Computed values

formula  symmetry  system  theory  remark  result  experiment
(010)-oriented Pt<sub>5</sub>NiSi<sub>3</sub> surface  Amm2  22.5-Å-thick slab  DFT-PBEsol  -  surface energy 1.7 J/m2  -
(001)-oriented rock salt AlAs surface  -  10.5-Å-thick slab  DFT-PBEsol  -  work function 4.9 eV  -
AgZr<sub>2</sub>  I4/mmm  -  DFT-PBE  -  density of states within about 0.2 eV of the Fermi level 0.629 states/eV per atom; mean Fermi velocity 4.060 10⁵ m/s  -
(11-20)-oriented CdSiAs<sub>2</sub> surface  R3m  6.2-Å-thick slab  DFT (LDA)  doubtful: it includes the strain energy of another functional's geometry  surface energy 0.5 J/m2  -
Si-III  -  neutral lattice vacancy (V<sub>Si</sub>), 32-atom host supercell, chemical potentials taken from the elemental phases  DFT-PBE  -  formation energy 1.9 eV  Si (Fd-3m): vacancy formation energy = 3.85 eV (neutral vacancy)
SiC  C2/m  B substitutional on Si (B<sub>Si</sub>) (3-fold site), 1 out of 36  r²SCAN+D4  -  calculated widest gap near the Fermi level 0.336 eV; calculated gap between filled and empty levels 0.000 eV  undoped SiC (phase not stated): band gap = 3.23 eV (one of several polytypes)
(010)-oriented ZrMoIr<sub>2</sub>Si<sub>2</sub> surface  Pmc2<sub>1</sub>  14.5-Å-thick slab  DFT-PBEsol  -  surface energy 2.8 J/m2  -
(010)-oriented ZrTiSi<sub>2</sub> surface  Pmc2<sub>1</sub>  5.1-Å-thick slab  PET-OMat-S (machine-learned potential)  -  surface energy 2.1 J/m2  -